First-principles data

- bare W(110) surface, N atom (bonded to O, and to 3 W of the surface) of intact adsorbed NO, surface coverage 0.88 nm⁻²: RPBE ΔSCF on r2SCAN+rVV10 geometries (remark: not checked against measurements; at best metastable, as a reacted form is lower) work-function-corrected N 1s binding energy shift vs. N with 3 bonded H neighbours in NH$_{3}$ vapour (Φ of the adsorbate-free surface added) -2.53 eV
- indium(III) arsenide, Hf$_{In}$, +1 charge state, 1 × 10²⁰ defects per cm³, at 300 K within the relaxation time approximation, excluding scattering by free carriers: HSE06 (partly with r2SCAN force constants) + T-matrix and Boltzmann transport (remark: the same calculation in r2SCAN missed its lab check on dopants that give free carriers; the defect's scattering is probably a little low) frequency below which phonons contribute 50% of κ$_{L}$ 1.0 THz, mean free path below which phonons carry 50% of the heat 340 nm
- TS for the abstraction SiH$_{2}$Cl$_{2}$ + CH$_{3}$ → SiH$_{2}$Cl + CH$_{3}$Cl in the gas phase, on the doublet potential energy surface: ωB97X-D3(BJ) absolute frequency of the imaginary mode 442 cm⁻¹, net charge of the first reactant fragment from Hirshfeld population analysis -0.07 e, net spin population on the first reactant fragment 0.67
- MoOI$_{2}$ adsorbed on Mo(110) with an O precoverage of 8.0 nm⁻², slab area 1.12 × 10⁻¹⁴ cm² per cell: optB88-vdW//rev-vdW-DF2 (remark: the same calculation in rev-vdW-DF2 missed its lab check on clean surfaces; the layer rearranges into a higher form than its reference, and a lower one may exist; an adsorbed state may be short-lived) weakening of adsorption relative to the clean surface (positive if weaker) 1.80 eV
- clean Si(001)-2×1, strained by +1.5% in its plane, reaction SiH2Cl2(g) → SiH2Cl* + Cl* (dissociative adsorption; the two halves go to the two atoms of one dimer) at whichever two nearby dimer atoms give the lowest path (bare Si and bare Si), 2.44 nm² cell: transition-state theory on HSE06-D3(BJ)//r2SCAN+rVV10 (remark: r2SCAN+rVV10 missed its lab check on barriers; a barrierless path may exist) decadic logarithm of the rate per available site in 1/s, from the gas phase over the barrier, at 1 Torr and 400 °C 3.9, decadic logarithm of the rate per available site in 1/s, from the gas phase over the barrier, at 1 Torr and 600 °C 3.4, decadic logarithm of the rate per available site in 1/s, from the gas phase over the barrier, at 1 Torr and 800 °C 3.1, decadic logarithm of the rate per available site in 1/s, from the gas phase over the barrier, at 1 Torr and 1000 °C 2.9, log10 of the rate constant in s⁻¹ from the adsorbed state at 400 °C 11.2, log10 of the rate constant in s⁻¹ from the adsorbed state at 600 °C 11.4
- the gas-phase ligand exchange In(CH3)3 + SiH3N(CH3)2 → In(N(CH3)2)(CH3)2 + SiH3CH3: PW6B95-D3(BJ)//ωB97X-D3(BJ) (remark: not checked against measurements) enthalpy of the singlet transition state relative to the separated reactants at 298 K 59.0 kJ/mol
- aluminium nitride, Pb$_{Al}$, charge state +1, free-carrier scattering neglected, directionally averaged: r2SCAN + T-matrix and Boltzmann transport (remark: this method missed its lab check on dopants that give free carriers; the defect's scattering is probably a little low) lattice thermal conductivity at room temperature for a defect concentration of 1 × 10¹⁷ cm⁻³ 340 W/(m·K), lattice thermal conductivity at room temperature for a defect concentration of 1 × 10¹⁸ cm⁻³ 316 W/(m·K), lattice thermal conductivity at room temperature for a defect concentration of 1 × 10¹⁹ cm⁻³ 246 W/(m·K), lattice contribution to the thermal conductivity at room temperature with 1 × 10²⁰ defects per cm³ 116 W/(m·K), k$_{L}$ (300 K, defect conc. 1e21 cm⁻³) 28.5 W/(m·K)
- amorphous In-Ga-Zn oxide (In:Ga:Zn = 5:1:3), O atom (bonded to 2 In, 1 Ga and 1 Zn; 3.82 Å from the defect) at an O vacancy (charge +2; the missing O was bonded to 3 In and 1 Zn; nearest metals In at 2.3 Å, In at 2.3 Å, Zn at 2.6 Å, In at 2.6 Å and In at 3.7 Å): LAK on r2SCAN geometries (remark: such values missed their lab check; a learned potential made the glass) ¹⁷O QCC (C_Q) 1.73 MHz
- Zn and Si co-doped wurtzite Al$_{0.67}$Sc$_{0.33}$N (2.08% and 2.08% of cation sites, respectively), zero external stress, random alloy modelled by one Al$_{30}$Sc$_{16}$SiZnN$_{48}$ SQS, no domain walls: r²SCAN (remark: not checked against measurements) piezoelectric coefficient e$_{33}$ 2.42 C m⁻², piezoelectric coefficient e$_{31}$ -0.70 C m⁻², piezoelectric coefficient e$_{15}$ -0.24 C m⁻², effective thin-film piezoelectric coefficient e$_{31}$,f -2.17 C m⁻²
- YPtSi (yttrium platinum silicide) (#62), crystal structure from r2SCAN, cell edges b, a, c in order of increasing length: r²SCAN G/A (ballistic) across (111) 0.515 ×10¹⁵ S/m²
- clean silver (111) surface, ordered monolayer of the thiol C4H10S (R-SH → RS* + ½ H2, R = butyl), 4.63 molecules per square nanometre, with 1 in the computational cell: r2SCAN+rVV10 on rev-vdW-DF2 geometries (remark: this kind of calculation missed its lab check; without the metal adatoms that real thiolates bind; such changes were mostly too negative) work function shift ΔΦ on coating -0.46 eV
- BN (F-43m), C on B's site, charge -1, atom: N with 1 C at 1.48 Å and 3 B at 1.54 Å, 1.5 Å from the defect: r2SCAN ΔSCF (remark: such values missed their lab check) N 1s core-level shift (CLS) referenced to the ideal bulk crystal -0.20 eV, initial-state term of ΔE$_{B}$(N 1s) (defective minus perfect crystal) 0.00 eV, final-state contribution to the N 1s core-level shift relative to the perfect crystal -0.20 eV